Calculated properties

Task: estimate the rev-vdW-DF2 result for a single W adatom on monolayer h-BN under 3% of biaxial tension (remark: the same calculation in r2SCAN+rVV10 missed its lab check on barriers; the saddle is unconfirmed; assumes that the spin changes freely along the path; functionals disagree on its spin).
Answer: hopping diffusion barrier in the easiest direction 0.108 eV